Calculated properties

[r2SCAN-D4/SMD//B3LYP-D4] oxidative attack of aqueous H₂O₂, accompanied by the F⁻ ion, on the Si–Ge bond of the SiGe model cluster Si(GeH₃)(OH)₂-GeH₃, 3 further explicit waters, etchant at 1 mol/L, its parts already together, multistep oxidation (remark: this method missed its lab check; the vibrations don't confirm a saddle): ΔG_TS2 relative to the free reactants (Si-Ge breaking, T = 25 °C) = 21.8 kJ/mol
[r2SCAN+rVV10] bare Ru(0001), O atom (in C8H10ORu; bonded to C, and to Ru of the surface) of reacted RuCpEt(CO)2 (split into C8H10ORu (on Ru) and CO (on Ru)), coverage 0.99 per nm² (remark: other products may be lower): d(O–C) = 1.22 Å, r(O_ads–Ru_surf) = 2.32 Å, perpendicular height above the outermost heavy atom of the adsorbate-free substrate = 2.2 Å
[HSE06 ΔSCF on r2SCAN geometries] amorphous In-Ga-Zn oxide (In:Ga:Zn = 1:1:4), Ga atom (neighbours O at 1.79, 1.82 and 1.83 Å; H at 1.84 Å; nearest metal In at 3.15 Å; 1.84 Å from the defect) at an O vacancy holding one H (charge +1; as H on metal; the missing O was bonded to 2 Ga and 1 Zn; nearest metals Zn at 1.9 Å, Ga at 1.9 Å, Ga at 1.9 Å, Ga at 3.2 Å and Ga at 3.4 Å) (remark: not checked against measurements; a learned potential made the glass; without the cell's charged background, about 0.2 eV higher per unit of positive charge): Ga 2p core-level binding energy shift relative to the Ga average in the defect-free film = 0.41 eV
[rev-vdW-DF2] Ti(CH3CH(CH3)O)4 adsorbed on Al-terminated Al3Ti(110) precovered with 5.9 CH3 per nm², 1.87 nm² cell (remark: this method missed its lab check on clean surfaces; an adsorbed state may be short-lived): E_ads (negative if bound) = -0.77 eV
[HSE06 on r2SCAN+rVV10 geometries] Ruddlesden-Popper Ca2TiO4, (001) film at -2% biaxial strain, space group Pbca (remark: not checked against measurements): calculated band-gap energy = 4.16 eV
[r2SCAN ΔSCF on r2SCAN+rVV10 geometries] fluorinated monoclinic HfO2(-111), with 18.3 F per nm² (remark: its lab check passed, but had no case like this; the surface is metastable, as it has a lower form; its calibration, in a metal, may not carry over): EB(Hf 4f7/2) (interior site ~5 Å deep, E_vac = 0, calibrated to one experimental line) = 23.80 eV
[a collision-limit estimate on CCSD(T)//PBE0-D3(BJ)] gas-phase reaction AlMe(OMe)2 → AlMe(OMe) + OMe (remark: not checked against measurements): upper limit of log10 k∞ (k∞ in s⁻¹) at 200 °C = -35.0, upper limit of log10 k∞ (k∞ in s⁻¹) at 300 °C = -25.6, upper limit of log10 k∞ (k∞ in s⁻¹) at 400 °C = -19.1
[r2SCAN+rVV10//PBE0-D3(BJ)] gas-phase reaction Nb(CH3O)5 → Nb(CH3O)4 + CH3O (remark: not checked against measurements): heat of reaction, ΔH, at 298 K = 375.2 kJ/mol